Calculations on a Mg8Bi(001) slab (space group No. 139) (slab thickness = 8.9 Å) with HSE (remark: doubtful) yield a mean density of states in a window of roughly ±0.2 eV centred on E_F of 0.432 states/eV per atom. Calculations on a MgRuAs(10-10) slab (space group No. 189) (slab thickness = 17.3 Å) with rMS-RPBEl yield a mean density of states in a window of roughly ±0.2 eV centred on E_F of 0.524 states/eV per atom. With HISS, we obtain for a Ti4N3(100) slab (space group No. 139) (slab thickness = 8.4 Å) a mean density of states in a window of roughly ±0.2 eV centred on E_F of 0.359 states/eV per atom. With GGA-PBEsol, we obtain for VWGeSi3 (space group Amm2) a mean density of states in a window of roughly ±0.2 eV centred on E_F of 0.333 states/eV per atom. With GGA-PBEsol, we obtain for a (100) film of Ca2Au2Zn (about 11 Å thick (on the ordered crystal's own axes), with Sr for the outermost Ca) (remark: doubtful) a mean density of states in a window of roughly ±0.2 eV centred on E_F of 0.467 states/eV per atom. With GGA-PBEsol, we obtain for a thin (11-20)-oriented layer of PtAu3 (≈7-Å-thick layer, film plane {110} in the underlying cubic frame, outermost Au exchanged for Li) (remark: doubtful) a mean density of states in a window of roughly ±0.2 eV centred on E_F of 0.427 states/eV per atom. Calculations on Ti3CoS6 (space group R-3) with rev-vdW-DF2 yield a mean density of states in a window of roughly ±0.2 eV centred on E_F of 0.531 states/eV per atom. Calculations on a Sc5Au4In(110) slab (space group No. 123) (slab thickness = 9.5 Å) with r²SCAN yield a mean density of states in a window of roughly ±0.2 eV centred on E_F of 0.751 states/eV per atom. With GGA-PBEsol, we obtain for a La4N2O(11-20) slab (space group No. 166) (slab thickness = 3.6 Å) a mean density of states in a window of roughly ±0.2 eV centred on E_F of 1.266 states/eV per atom. With HSE, we obtain for an Ag2Al(100) slab (space group No. 129) (slab thickness = 4.3 Å) (remark: doubtful) a mean density of states in a window of roughly ±0.2 eV centred on E_F of 0.261 states/eV per atom. With r²SCAN, we obtain for AuAg2 (space group No. 71) a mean density of states in a window of roughly ±0.2 eV centred on E_F of 0.250 states/eV per atom and an average Fermi velocity of 12.42 10⁵ m/s. With vdW-DF2, we obtain for a Ba4CaZn(110) slab (space group No. 123) (slab thickness = 8.7 Å) a mean density of states in a window of roughly ±0.2 eV centred on E_F of 1.596 states/eV per atom.